LAK on r2SCAN geometries gives an O atom (bonded to 2 Ga and 1 Zn at 1.83 to 2.03 Å) (the higher in coupling of 2 such) in a-In–Ga–Zn–O with cation ratio In:Ga:Zn = 1:3:2 (non-defective cell, melt-quench realization 1) (remark: such values missed their lab check; a learned potential made the glass) a ¹⁷O quadrupolar coupling constant C_Q of 4.95 MHz.